Simulation summary

ωB97M-V/SMD//B3LYP-D4 gives V-O hydrolysis TS in water, VO(OH)2-OVO(OH)2 cluster model of V2O5 (3 further explicit waters, in pure water, hydrolysis; at this point: V-O breaks) a WBI of the V–O bond to the leaving group of 0.07.